Calculated properties

Q: What does HSE06 at r²SCAN's lattice give for interstitial F next to interstitial H in alpha-quartz SiO2 (P3221) (charge 0, C1 symmetry, local vibrational mode: the 3rd highest of 3, mostly of atoms other than the defect's H and F, in a phonon gap) (remark: its lab check passed, but had no case like this)?
A: The harmonic wavenumber (72-site cell, one k-point) is 900 cm-1.

Task: estimate the r2SCAN meta-GGA result for the C$_\text{i}$–Sb$_\text{Si}$ complex in silicon (charge 0, Cs symmetry, local vibrational mode: the highest of 3).
Answer: harmonic wavenumber 1018 cm-1, harmonic wavenumber (64-site cell, one k-point) 1045 cm-1 and harmonic wavenumber (¹³C in place of ¹²C at the defect's C) 985 cm-1

Q: What does PBEsol at r²SCAN's lattice give for the C$_\text{Si}$–C$_\text{N}$ complex in β-silicon nitride (charge +2, C1 but nearly Cs symmetry, local vibrational mode: the 2nd highest of 3)?
A: The harmonic wavenumber is 1304 cm-1.

Task: estimate the r²SCAN+rVV10 result for the band of the O-H stretch of OH bonded to three Hf (one mode per cell) at the reacting site after the step O-H* + HfCl4 → O-HfCl3* + HCl on hydroxylated monoclinic HfO2(001), with 7.6 bridging OH per nm² (1.1 nm² cell) (remark: such values missed their lab check in r2SCAN+rVV10; the product may have lower forms).
Answer: harmonic wavenumber 3735 cm-1, anharmonic wavenumber (Morse estimate) 3546 cm-1 and harmonic wavenumber with D in place of H 2718 cm-1